Calculated properties

Compound & Symmetry & Case & Functional & Remark & Result \\
\hline
ZnO (wurtzite), Na content 8.33% and B content 8.33% of cation sites & - & stress-free, one quasi-random Zn40Na4B4O48 cell & r2SCAN+rVV10 & - & effective coordination number of O 3.1; mean bond length of O 1.816 Å \\
hexagonal gallium(III) nitride & - & N interstitial adjacent to As replacing N, net spin 0 μB at charge +3 and 1 μB at charge +2 & HISS & it has rearranged away from the named sites; one charge is never the lowest (negative U); such values missed their lab check & relaxation energy (charge +3, from the geometry of charge +2) 1.92 eV \\
a-GaZnO (Ga:Zn = 5:1) & - & O atom (neighbours Ga at 1.82 Å (which has 4 O), Zn at 1.91 Å (4 O), Ga at 1.92 Å (5 O)), defect-free, quenched sample 4, 1 eV broadening, energy scale calibrated to ZnO's measured peak & r2SCAN with half a core hole & such values missed their lab check; a learned potential made the glass & onset of the O K-edge absorption (where the cross-section reaches 0.25 Mb) 532.62 eV; centroid of the O K-edge absorption (over 528 to 548 eV) 539.59 eV; peak energy of the O K-edge absorption (1st of 5 peaks) 535.4 eV; peak energy of the O K-edge absorption (2nd of 5 peaks) 537.0 eV; peak energy of the O K-edge absorption (3rd of 5 peaks) 539.5 eV; peak energy of the O K-edge absorption (4th of 5 peaks) 541.4 eV \\
one Nb atom on free-standing monolayer GaSe with one Se vacancy in the upper face & - & where it lands from above, in a periodic sheet of 63 atoms & r2SCAN+rVV10 & - & highest filled level relative to the vacuum (on the atom's side) -5.31 eV; lowest empty level relative to the vacuum (on the atom's side) -4.10 eV \\
amorphous In-Ga-Zn-O (In:Ga:Zn = 3:1:1) & - & O atom (bonded to 3 In and 1 Zn at 2.07 to 2.32 Å), defect-free, quenched sample 7 & HSE06 on r2SCAN geometries & such values missed their lab check; a learned potential made the glass & quadrupole coupling C_Q of ¹⁷O 2.45 MHz \\
amorphous In-Zn oxide (In:Zn = 1:3) & - & O atom (bonded to 1 In and 4 Zn; 3.35 Å from the defect) at two interstitial H from a split H2 (charge 0; as one H on metal and a hydroxyl; the metals nearest to either H are Zn at 1.6 Å, Zn at 2.3 Å, Zn at 2.4 Å, Zn at 2.4 Å and Zn at 2.6 Å) & LAK on r2SCAN geometries & such values missed their lab check; a learned potential made the glass & quadrupole coupling C_Q of ¹⁷O -0.76 MHz \\
wurtzite AlN with Ca on 8.33% of the cation sites and Zr on 8.33% of the cation sites & - & (0001) film at +2% biaxial strain, one quasi-random Al40Ca4Zr4N48 cell, uniform polarization reversal through the layered hexagonal structure & r2SCAN+rVV10 & - & volume per cation site (at the transition state) 20.63 Å³; c/a ratio (at the transition state) 1.362; theoretical band gap (at the transition state) 1.90 eV \\
Pd$_{2}$Al$_{3}$ & P$\bar{3}$m1 & free-standing wire, 0.74 nm across and running along [10$\bar{1}$0],, 20 atoms per repeat, as Al12Pd8 & RPBE on rescaled r2SCAN geometries & this method missed its lab check on elements' work functions; partly reconstructed from the ideal cut; a lower structure may have been missed & work function 4.22 eV \\
dangling bond on an As atom back-bonded to one As, one Ga and one In, near the interface between Al$_{2}$O$_{3}$ and In$_{0.5}$Ga$_{0.5}$As(001) terminated by As & - & 1.4 Å into the In0.5Ga0.5As from interface 2, the lower As-terminated (001) face of In0.5Ga0.5As against Al2O3, total charge 0, reaction: As-H + H2O → As-OH + H2 & HSE06 & one path at one site in one model; an end point may not be fully relaxed; may include a change elsewhere in the stack; more than one step, with one saddle converged; not checked against measurements & energy of the transition state relative to the neutral passivated site alone and H2O in the gas 1.35 eV \\
reaction of NH$_{2}$OH with SiH(SiH$_{3}$)$_{2}$(OSiH$_{3}$) in water to give SiH(ONH$_{2}$)(SiH$_{3}$)(OSiH$_{3}$) and SiH$_{4}$ & - & undissociated molecules at 1 mol/L in pure water, no explicit solvent & LC-ωPBE-D3(BJ)/SMD//B3LYP-D4 & checked against only a few measurements & Gibbs energy of reaction at 25 °C -85.0 kJ/mol \\
N adsorbed on clean Ir(100), coverage 10.2 nm⁻² & - & reaction N(g) → N(surface), 1.18 nm² cell & rev-vdW-DF2//r2SCAN+rVV10 & r2SCAN+rVV10 missed its lab check; a rebuilt layer, which a real surface needn't reach & mean reaction energy (from zero up to this coverage) -5.04 eV \\
decomposition of adsorbed Ta(CH$_{3}$)$_{3}$Cl$_{2}$ to adsorbed Ta(CH$_{2}$)(CH$_{3}$)$_{2}$Cl$_{2}$ and adsorbed H on aluminum-terminated Al$_{3}$Ta(110) with 17.2 preadsorbed aluminum atoms per square nanometer & - & 1.4 nm² cell & harmonic transition-state theory on optB88-vdW//rev-vdW-DF2 & the same calculation in rev-vdW-DF2 missed its lab check on clean surfaces' barriers; the barrier may be too high, as the path starts above the reactants' lowest state; a lower path, on which other bonds change too, may exist; may be too fast, as any rise to the separated fragments isn't counted & log10 of the forward rate constant in s⁻¹ (200 °C) -2.1; log10 of the forward rate constant in s⁻¹ (300 °C) 0.4; log10 of the forward rate constant in s⁻¹ (400 °C) 2.1; log10 of the reaction probability per collision from the gas (300 °C) -11.8 \\
RuTi & Pm$\bar{3}$m & vacancy-mediated Sn diffusion, on Ti's site, paired with a vacancy of Ti & r²SCAN & not checked against measurements & solute-vacancy binding energy (positive if they attract) 0.11 eV \\
amorphous In-Ga-Zn oxide (In:Ga:Zn = 1:2:1) & - & Zn atom (bonded to 4 O at 1.90 to 2.17 Å), defect-free, quenched sample 7 & HSE06 on r2SCAN geometries & such values missed their lab check; a learned potential made the glass & quadrupole coupling C_Q of ⁶⁷Zn 28.5 MHz \\
sulfur in-diffusion at Mo(111) & - & 1.9 S atoms/nm², from its most stable site on the surface to that 2.15 to 4.3 Å deep & BEEF-vdW + harmonic transition-state theory on rescaled rev-vdW-DF2 geometries and vibrations & not checked against measurements; the saddle leads to a state with a displaced host atom & log10 of the rate constant in s⁻¹ (200 °C) -57.7; log10 of the rate constant in s⁻¹ (300 °C) -45.5; log10 of the rate constant in s⁻¹ (400 °C) -37.0 \\
splitting of the Ge-Ge bond by aqueous F⁻ in the Ge(GeH$_{3}$)(OH)$_{2}$-GeH$_{3}$ cluster representing germanium & - & 6 further explicit waters, etchant at 1 mol/L, an alternative to the lowest path found, direct path with no adduct & LC-ωPBE-D3(BJ)/SMD//B3LYP-D4 & this method missed its lab check; ωB97M-V's barriers for Ge and SiGe are far above those from measured etch rates & Gibbs energy barrier at 25 °C (largest rise from the reactants or any minimum reached first) 126.6 kJ/mol \\
rhombohedral perovskite lanthanum aluminum oxide & - & H interstitial adjacent to Hf replacing Al, charge 0, atom: O with 1 Al at 1.85 Å, 1 Hf at 2.07 Å and 3 La at 2.33 to 3.12 Å, 2.1 Å from the defect & HSE06 ΔSCF on r2SCAN geometries & such values missed their lab check & core-level O 1s binding-energy shift (relative to the perfect crystal) -0.25 eV \\
(0001)-oriented β-Si$_{3}$N$_{4}$ covered by NH$_{2}$ and NH species at respective areal densities of 6.0 and 6.0 per nm² & - & etch step (*N)2(*NH)SiCl + HF(g) + H2O(g) → (*N)2SiClF···*NH2 + H2O(g) (HF adding across the Si-N back bond (to *NH), with H2O as the proton's relay), 1.50 nm² cell & RPBE//r2SCAN+rVV10 & not checked against measurements & co-adsorption energy of both molecules before reaction (negative if bound) -0.62 eV; reaction energy (from the separated reactants to the separated products, at the best site found) 0.72 eV; reaction energy (from the separated reactants to the adsorbed products, before desorption) 1.03 eV \\
dissociation of adsorbed MoF$_{2}$ into MoF* and F* on Si-terminated Mo$_{5}$Si$_{3}$(110) & - & - & harmonic transition-state theory on r2SCAN+rVV10//rev-vdW-DF2 & the same calculation in rev-vdW-DF2 missed its lab check on barriers; no saddle, as the path falls straight to the products & log10 of the forward rate constant in s⁻¹ (200 °C) 12.3; log10 of the forward rate constant in s⁻¹ (300 °C) 12.4; log10 of the forward rate constant in s⁻¹ (400 °C) 12.4; log10 of the backward rate constant in s⁻¹ (300 °C, per site at unit coverages) 8.1 \\
HfZrO$_{4}$ (hafnium zirconate) & Cmmm & P replacing O, on the 4g site with 1 Hf + 2 Zr neighbours at a mean 2.10 Å, with the pure elements as reservoirs & HSE06 & not checked against measurements & formation energy with Fermi level in mid gap 5.34 eV; most stable charge with Fermi level in mid gap 5 e; formation energy with Fermi level at valence band top (charge +5) -8.06 eV; formation energy with Fermi level at valence band top (charge +3) -1.84 eV; formation energy with Fermi level at valence band top (charge -1) 11.15 eV \\
alpha-aluminium oxide & - & C replacing Al adjacent to C replacing Al, charge -2, Ci symmetry, local vibrational mode: the 5th highest of 5 & r²SCAN & its lab check passed, but had no case like this & isotope shift of the harmonic wavenumber (¹³C in place of ¹²C at both of the defect's C) -10.6 cm-1 \\
zincblende gallium(III) arsenide & F$\bar{4}$3m & Se replacing As adjacent to a Ga-on-As antisite, charge -1, atom: Se with 4 Ga at 2.51 to 2.65 Å, part of the defect & r2SCAN ΔSCF & such values missed their lab check, which had only other elements; one k-point can split like atoms by about 0.3 eV & core-level Se 3d binding-energy shift (relative to Se on As's site at charge +1) -0.57 eV; initial-state part of the Se 3d shift (relative to Se on As's site at charge +1) -0.56 eV; final-state (screening) part of the Se 3d shift (relative to Se on As's site at charge +1) -0.01 eV \\
wurtzite aluminium nitride & - & Al-on-N antisite, net spin 1 μB at charge +3 and 0 μB at charge +2, in a metastable form at charge +2 & r²SCAN & one charge is never the lowest (negative U); such energies were too low in their lab check & vertical emission energy if radiative (electron capture at charge +3) 2.09 eV; vertical photoionization energy (electron release from charge +2) 3.74 eV; vertical emission energy if radiative (hole capture at charge +2) 1.17 eV; vertical photoionization energy (hole release from charge +3) 2.82 eV \\
bare monoclinic ZrO$_{2}$($\bar{1}$11) substrate & - & ordered monolayer of the phosphonic acid C6H2F5O3P (R-PO(OH)2 → RPO3H* + H*, R = pentafluorophenyl, H* on a surface anion), 2.25 molecules per nm², 1 per cell & rev-vdW-DF2 & this kind of calculation missed its lab check; protons moved, so the layer isn't quite the equation's product & monolayer thickness (from the uncoated surface's top atom to the molecules', not counting H) 7.3 Å \\